Relaxed structures from a DFT study of SiHCl2 adsorbed on Si-terminated TaSi2(10-12) precovered with 15.7 F per nm²

They can include metastable forms and reference structures, such as a clean host or a free molecule. Learned potentials proposed many of the starting structures, and made any amorphous part.

A slab (Cl2F24HSi61Ta27), relaxed in rev-vdW-DF2 with the first 45 atoms held:
115
Lattice="14.3049 0 0 -4.6427 10.6756 0 0 0 25" pbc="T T F"
Si 10.787 1.638 6
Si 6.519 2.264 6.038
Si -0.298 5.197 6
Si 9.74 5.822 6.038
Si 2.923 8.755 6
Si -1.344 9.381 6.038
Si 13.721 0.529 6.488
Si 2.636 4.087 6.488
Si 5.857 7.646 6.488
Ta 8.317 0.564 6.88
Si 4.068 1.101 6.86
Ta 11.538 4.123 6.88
Si 7.289 4.66 6.86
Ta 0.454 7.681 6.88
Si 10.509 8.218 6.86
Ta 0.257 3.004 7.31
Ta 3.478 6.563 7.31
Ta 6.698 10.121 7.31
Ta 1.67 0.107 7.74
Ta 4.891 3.665 7.74
Ta 8.112 7.224 7.74
Si 9.069 3.049 7.759
Si -2.015 6.607 7.759
Si 1.205 10.166 7.759
Si 12.182 1.921 8.132
Si 1.098 5.48 8.132
Si 4.319 9.038 8.132
Si 6.761 2.045 8.581
Si 2.493 2.671 8.62
Si 9.981 5.604 8.581
Si 5.714 6.229 8.62
Si -1.103 9.162 8.581
Si 8.935 9.788 8.62
Si 9.695 0.936 9.069
Si -1.389 4.494 9.069
Si 1.831 8.053 9.069
Si 0.042 1.508 9.442
Si 3.263 5.067 9.442
Si 6.483 8.625 9.442
Ta 4.291 0.971 9.461
Ta 7.512 4.53 9.461
Ta 10.733 8.088 9.461
Ta 10.536 3.411 9.891
Ta -0.548 6.97 9.891
Ta 2.672 10.528 9.891
Ta 11.908 0.503 10.272
Ta 0.846 4.088 10.303
Ta 4.085 7.648 10.316
Si 5.044 3.45 10.357
Si 8.275 7.002 10.362
Si -2.809 10.562 10.376
Si 8.177 2.338 10.701
Si 11.38 5.926 10.703
Si 0.291 9.419 10.708
Si 12.818 3.101 11.225
Si 5.969 6.024 11.159
Si 1.717 6.63 11.172
Si 9.177 9.574 11.208
Si 2.684 2.522 11.288
Si 4.885 10.224 11.291
Si 5.676 1.368 11.596
Si 8.867 4.928 11.611
Si -2.159 8.475 11.66
Ta 3.576 4.971 11.948
Si -0.811 5.452 12.042
Ta 6.73 8.471 11.97
Ta 0.29 1.364 12.092
Si 10.271 1.959 12.128
Si 2.437 9.046 12.125
Ta 3.378 0.235 12.411
Ta 6.631 3.777 12.413
Ta 9.86 7.362 12.431
Si 12.276 0.654 12.778
Ta 11.105 4.5 12.793
Ta 7.864 1.011 12.881
Ta 0.066 7.84 12.859
Si 4.481 8.069 13.136
Si 1.307 4.891 13.2
Si 0.909 10.284 13.603
F 4.037 6.474 13.65
F 7.121 10.029 13.739
Si 3.99 3.488 13.988
F 6.748 5.31 14.001
Si 7.208 6.948 13.975
Si 12.66 2.872 14.058
F 10.08 8.823 14.052
Si -3.843 10.518 14.066
F 3.53 1.871 14.16
F 1.143 6.37 14.195
Si 0.647 2.941 14.288
F 5.631 3.105 14.26
F 8.832 6.638 14.313
F -2.212 10.232 14.406
F 9.738 4.097 14.549
F -1.303 7.372 14.526
F 8.764 0.015 14.652
F 6.328 0.665 14.665
F 0.75 9.009 14.734
Si -2.309 6.006 14.822
Si 8.633 2.86 14.884
Si 4.336 9.144 15.244
F 12.062 1.953 15.274
F 3.704 4.017 15.474
F 6.731 7.262 15.47
F 0.252 0.071 15.556
F 7.628 3.661 15.837
F -1.315 5.238 15.833
F 10.975 6.713 15.837
F 9.485 2.025 15.945
F 3.069 8.849 16.15
F 5.547 9.408 16.223
Si 1.085 2.936 16.653
H 2.275 2.1 16.959
Cl 1.443 4.873 17.249
Cl -0.48 2.239 17.778

A slab (Cl2F24HSi61Ta27), relaxed in rev-vdW-DF2 with the first 45 atoms held:
115
Lattice="14.3049 0 0 -4.6427 10.6756 0 0 0 25" pbc="T T F"
Si 10.787 1.638 6
Si 6.519 2.264 6.038
Si -0.298 5.197 6
Si 9.74 5.822 6.038
Si 2.923 8.755 6
Si -1.344 9.381 6.038
Si 13.721 0.529 6.488
Si 2.636 4.087 6.488
Si 5.857 7.646 6.488
Ta 8.317 0.564 6.88
Si 4.068 1.101 6.86
Ta 11.538 4.123 6.88
Si 7.289 4.66 6.86
Ta 0.454 7.681 6.88
Si 10.509 8.218 6.86
Ta 0.257 3.004 7.31
Ta 3.478 6.563 7.31
Ta 6.698 10.121 7.31
Ta 1.67 0.107 7.74
Ta 4.891 3.665 7.74
Ta 8.112 7.224 7.74
Si 9.069 3.049 7.759
Si -2.015 6.607 7.759
Si 1.205 10.166 7.759
Si 12.182 1.921 8.132
Si 1.098 5.48 8.132
Si 4.319 9.038 8.132
Si 6.761 2.045 8.581
Si 2.493 2.671 8.62
Si 9.981 5.604 8.581
Si 5.714 6.229 8.62
Si -1.103 9.162 8.581
Si 8.935 9.788 8.62
Si 9.695 0.936 9.069
Si -1.389 4.494 9.069
Si 1.831 8.053 9.069
Si 0.042 1.508 9.442
Si 3.263 5.067 9.442
Si 6.483 8.625 9.442
Ta 4.291 0.971 9.461
Ta 7.512 4.53 9.461
Ta 10.733 8.088 9.461
Ta 10.536 3.411 9.891
Ta -0.548 6.97 9.891
Ta 2.672 10.528 9.891
Ta 11.903 0.489 10.253
Ta 0.847 4.092 10.299
Ta 4.088 7.643 10.311
Si 5.043 3.45 10.356
Si 8.281 6.997 10.373
Si -2.814 10.559 10.377
Si 8.181 2.342 10.704
Si 11.358 5.909 10.727
Si 0.292 9.424 10.701
Si 12.827 3.094 11.205
Si 5.965 6.013 11.153
Si 1.724 6.626 11.157
Si 9.19 9.569 11.205
Si 2.683 2.521 11.285
Si 4.881 10.21 11.288
Si 5.673 1.373 11.597
Si 8.891 4.939 11.643
Si -2.17 8.477 11.683
Ta 3.569 4.967 11.949
Si -0.824 5.455 12.032
Ta 6.722 8.455 11.967
Ta 0.283 1.382 12.094
Si 10.28 1.959 12.117
Si 2.438 9.046 12.11
Ta 3.373 0.235 12.414
Ta 6.628 3.772 12.412
Ta 9.847 7.376 12.482
Si 12.289 0.544 12.708
Ta 11.118 4.424 12.82
Ta 0.088 7.86 12.837
Ta 7.864 1.012 12.882
Si 4.471 8.071 13.129
Si 1.289 4.926 13.177
Si 0.916 10.31 13.594
F 4.027 6.476 13.65
F 7.119 9.989 13.734
Si 12.657 2.667 13.916
Si 3.956 3.481 13.998
F 6.727 5.279 13.996
Si 7.143 6.928 13.983
F 9.834 9.006 14.111
Si -3.876 10.605 14.112
F 3.501 1.855 14.167
F 1.133 6.397 14.177
Si 0.608 2.996 14.266
F 5.595 3.115 14.273
F 8.737 6.657 14.426
F -2.258 10.18 14.383
F 9.767 4.072 14.548
Si -2.783 6.86 14.516
F -1.233 7.519 14.58
F 6.311 0.707 14.656
F 0.843 9.023 14.715
F 4.057 10.672 14.675
Si 8.652 2.83 14.872
F 11.955 5.312 14.919
F 12.086 1.768 15.17
Si 4.379 9.138 15.247
F 6.551 7.214 15.449
F 3.628 3.997 15.483
F 0.347 0.239 15.631
F 7.651 3.64 15.822
F 9.516 2.007 15.934
F 10.994 7.399 15.923
F 3.175 8.772 16.211
F 5.618 9.482 16.165
Si 0.884 3.094 16.638
H 2.092 2.359 17.093
Cl 1.096 5.103 17.065
Cl -0.713 2.423 17.733

A slab (F24Si60Ta27), relaxed in rev-vdW-DF2 with the first 45 atoms held:
111
Lattice="14.3049 0 0 -4.6427 10.6756 0 0 0 25" pbc="T T F"
Si 10.787 1.638 6
Si 6.519 2.264 6.038
Si -0.298 5.197 6
Si 9.74 5.822 6.038
Si 2.923 8.755 6
Si -1.344 9.381 6.038
Si 13.721 0.529 6.488
Si 2.636 4.087 6.488
Si 5.857 7.646 6.488
Ta 8.317 0.564 6.88
Si 4.068 1.101 6.86
Ta 11.538 4.123 6.88
Si 7.289 4.66 6.86
Ta 0.454 7.681 6.88
Si 10.509 8.218 6.86
Ta 0.257 3.004 7.31
Ta 3.478 6.563 7.31
Ta 6.698 10.121 7.31
Ta 1.67 0.107 7.74
Ta 4.891 3.665 7.74
Ta 8.112 7.224 7.74
Si 9.069 3.049 7.759
Si -2.015 6.607 7.759
Si 1.205 10.166 7.759
Si 12.182 1.921 8.132
Si 1.098 5.48 8.132
Si 4.319 9.038 8.132
Si 6.761 2.045 8.581
Si 2.493 2.671 8.62
Si 9.981 5.604 8.581
Si 5.714 6.229 8.62
Si -1.103 9.162 8.581
Si 8.935 9.788 8.62
Si 9.695 0.936 9.069
Si -1.389 4.494 9.069
Si 1.831 8.053 9.069
Si 0.042 1.508 9.442
Si 3.263 5.067 9.442
Si 6.483 8.625 9.442
Ta 4.291 0.971 9.461
Ta 7.512 4.53 9.461
Ta 10.733 8.088 9.461
Ta 10.536 3.411 9.891
Ta -0.548 6.97 9.891
Ta 2.672 10.528 9.891
Ta 11.928 0.514 10.304
Ta 0.847 4.09 10.294
Ta 4.075 7.647 10.334
Si 5.052 3.459 10.372
Si 8.274 6.993 10.366
Si -2.807 10.559 10.357
Si 8.181 2.339 10.697
Si 11.395 5.92 10.714
Si 0.289 9.426 10.691
Si 2.723 2.483 11.243
Si 12.79 3.083 11.154
Si 5.944 5.998 11.183
Si 1.74 6.64 11.2
Si 9.169 9.554 11.204
Si 4.902 10.227 11.303
Si 5.675 1.37 11.597
Si 8.911 4.924 11.609
Si -2.188 8.505 11.62
Ta 0.292 1.361 12.026
Ta 3.493 4.916 12.034
Ta 6.748 8.46 11.979
Si 10.273 1.955 12.132
Si -0.777 5.471 12.09
Si 2.42 9.042 12.138
Ta 3.381 0.256 12.4
Ta 6.665 3.77 12.422
Ta 9.862 7.359 12.434
Ta 11.209 4.495 12.816
Ta -0.003 7.93 12.822
Si 12.277 0.775 12.873
Ta 7.866 1 12.882
Si 1.028 3.73 12.881
Si 4.51 8.082 13.142
Si 0.905 10.267 13.625
Si 1.379 5.908 13.685
F 4.146 6.456 13.676
F 7.184 10.072 13.758
Si -1.23 2.986 13.858
F 6.904 5.26 14.03
Si 7.267 6.931 13.986
Si 3.998 3.437 14.104
F 10.092 8.855 14.065
Si -3.824 10.537 14.07
F 3.585 1.805 14.16
F 5.658 3.172 14.339
F 8.9 6.688 14.362
F -2.199 10.245 14.399
F 9.75 4.148 14.498
F -1.424 7.548 14.473
F 6.289 0.72 14.633
Si 8.927 2.696 14.749
F 3.983 10.657 14.748
Si -2.155 6.009 14.786
F 0.793 9.044 14.798
F 1.922 6.039 15.197
Si 4.361 9.116 15.267
F -0.924 2.617 15.398
F 0.283 0.155 15.542
F 10.135 1.927 15.489
F 6.735 7.222 15.47
F 3.6 3.841 15.595
F -0.88 5.43 15.596
F 7.957 3.138 15.943
F 11.15 6.463 15.954
F 3.185 8.704 16.241
F 5.621 9.449 16.161
